{"compound": "Li29MgZnO(CN2)15(NH2)", "space_group": "P1, No. 1", "method": "DFT-HSE06", "calculated electronic band gap [eV]": 4.97}
{"compound": "Zn2Be2SeS3", "space_group": "P21", "method": "r2SCAN+rVV10", "calculated electronic band gap [eV]": 3.71}